Computed values

Crystal, Symmetry, Method, Result
C7H4S3, C2/c, r2SCAN+rVV10, bulk modulus B 13 GPa
La2Pt3InAl4, P-4m2, r2SCAN, Bader partial charge averaged over La sites 1.58 e; Bader partial charge averaged over Pt sites -2.91 e; Bader partial charge averaged over In sites -0.69 e; Bader partial charge averaged over Al sites 1.56 e
AgCu2CoF8, C2, r2SCAN+U+rVV10, Ag-site V_zz 18.9 ×10²¹ V/m²; η_Q(Ag) 0.29; Co-site V_zz -9.16 ×10²¹ V/m²; η_Q(Co) 0.09; Co quadrupolar coupling constant C_Q (absolute value) 93.0 MHz; frequency of the uppermost Co NQR line 19.9 MHz
Ni2IrZn6, P-3m1, r2SCAN, "CIE 1976 lightness 81; CIELAB a* (+ red, − green) -1; colour coordinate b* 8; chroma in the CIE L*a*b* colour space 8"